First-principles data

Task: estimate the r²SCAN + T-matrix and Boltzmann transport result for potassium on the carbon site (K_C) in 3C-CSi (F-43m, cubic) (charge +3, no free-carrier scattering, 1e20 defects/cm³) (remark: this method missed its lab check on dopants that give free carriers; the defect's scattering is probably a little low).
Answer: average rate of phonon scattering by defects at 2 THz from bond-stiffness changes alone 0.66 ns⁻¹, average rate of phonon scattering by defects at 3 THz from bond-stiffness changes alone 5.8 ns⁻¹, average rate of phonon scattering by defects at 4 THz from bond-stiffness changes alone 140 ns⁻¹, average rate of phonon scattering by defects at 6 THz from bond-stiffness changes alone 58 ns⁻¹, average rate of phonon scattering by defects at 8 THz from bond-stiffness changes alone 140 ns⁻¹ and average rate of phonon scattering by defects at 12 THz from bond-stiffness changes alone 160 ns⁻¹